Simulation summary

1. Ta3W2GeC4 (space group P-6m2), no spin: r2SCAN calculated density 14.34 g cm⁻³, cohesive energy of the solid 7.75 eV atom⁻¹, density of states at the Fermi level 0.35 per eV per atom
2. Y6Se11 (space group Pm): r2SCAN calculated density 5.75 g cm⁻³, signed distance to the hull of all other phases (positive above) 33 meV per atom, cohesive energy of the solid 5.00 eV atom⁻¹